{"compound": "Si2BP", "space_group": "I-42d", "system": "(101) face, terminated by a half layer of Si over P, from the bulk band edges", "method": "r²SCAN", "electron affinity χ [eV]": 4.62}
{"compound": "C14H8N2O6U", "space_group": "P-1", "system": "(01-2) surface, ending in O over H, from the bulk band edges", "method": "r2SCAN+rVV10", "electron affinity χ [eV]": 4.71}
{"compound": "BaMn2As2", "space_group": "I4/mmm", "system": "(103) face, terminated by Mn over As, from the bulk band edges", "method": "HSE", "electron affinity χ [eV]": 2.93}
{"compound": "Bi3InS6", "space_group": "Cmc2_1", "system": "(010) face, terminated by 2 S over S and 3 Bi, from the bulk band edges", "method": "r2SCAN+rVV10", "electron affinity χ [eV]": 4.65}
{"compound": "Cu2CdSiSe2S2", "space_group": "C2", "system": "(201) surface, ending in S over Si, from the bulk band edges", "method": "HSE", "electron affinity χ [eV]": 4.07}
{"compound": "BaYAgSe3", "space_group": "P2_1/m", "system": "(100) face, terminated by Ag over Se, from the bulk band edges", "method": "HSE", "electron affinity χ [eV]": 3.53}
{"compound": "CoGeTe", "space_group": "Pbca", "system": "(010) surface, ending in Ge over Co, from the bulk band edges", "method": "HSE", "electron affinity χ [eV]": 4.45}
{"compound": "Zn3MnSe4", "space_group": "I-42m", "system": "(110) face, terminated by ZnMnSe2 over Zn2Se2, from the bulk band edges", "method": "r²SCAN", "electron affinity χ [eV]": 3.86}